15R-CSi, +1% [0001] uniaxial strain by GFN1-xTB (tight binding) => hole effective mass mh* harmonically averaged over directions 0.996 m_e, total energy per atom referenced to zero strain 1.492 meV atom⁻¹, uniaxial tensile stress (negative in compression) 4.198 GPa [experiment: unstrained CSi (4H, P63mc): hole mass 1 m_e (density-of-states)]